DFT results

crystal, case, method, remark, C_Q(¹⁷O) [MHz], asymmetry parameter η of the electric field gradient tensor
amorphous-phase InGaZnO₄, "O atom (bonded to 1 Ga and 2 Zn; 2.55 Å from the defect) at an O vacancy holding two H (charge 0; as two H on metals; the missing O was bonded to 2 In, 1 Ga and 1 Zn; nearest metals In at 2.1 Å, Zn at 2.2 Å, Ga at 2.3 Å, In at 2.6 Å and Zn at 3.0 Å)", r²SCAN, such values missed their lab check; a learned potential made the glass, 5.64, 0.05